Within r2SCAN+rVV10 shifted to the HSE06 gap, trigonal NaPbYBr₆ in P3̄1c, #163 is found to have a n⊥c (λ = 589 nm) of 2.05 and a c-axis refractive index at 589 nm of 2.03. Within hybrid DFT (HSE06), trigonal LaPrGeCl₂ in P3m1, #156 (remark: 4f levels left out) is found to have a calculated smallest valence-to-conduction band separation at the same k-point of 0.87 eV. tetragonal BaCu₂SbAs in P4/nmm, #129 was studied in DFT (r2SCAN), where its Re εr at 633 nm wavelength equals 4.8 and its imaginary dielectric function ε2(633 nm) equals 5.4. tetragonal LaZnAl₃ in I4mm, #107 was studied in DFT (r2SCAN), where its bulk elastic modulus equals 77 GPa. Within DFT (r2SCAN), WRhPt2 in I-4m2 is found to have a partial DOS of W 5d states at EF per eV and W atom of 0.93, a partial DOS of Rh 4d states at EF per eV and Rh atom of 0.67 and a partial DOS of Pt 5d states at EF per eV and Pt atom of 0.44. hexagonal Y₂Zn₆Ge₃ in P6̄2m, #189 was studied in DFT (r2SCAN), where its worst-axis ρ0λ equals 58.0 ×10⁻¹⁶ Ω m². orthorhombic Nb₃CP in Cmcm, #63 was studied in DFT (r2SCAN), where its interband ε2 averaged over 800–2500 nm equals 45. monoclinic CsKCuAs in P2₁/m, #11 was studied in r2SCAN+rVV10 shifted to the HSE06 gap, where its calculated blueshift of the absorption onset from the bandgap equals 0.53 eV, its direct absorption edge (α = 10 μm⁻¹) equals 2.41 eV and its limiting efficiency of a 0.5-micrometre-thick solar cell based on the direct absorption spectrum equals 22.8 %.